We ran r²SCAN on EuB₂O₃F₂ (No. 157) and found that its theoretical density is 5.46 g/cm^3, its ΔE vs. competing phases is 34 meV atom⁻¹ and its energy of cohesion is 6.24 eV per atom.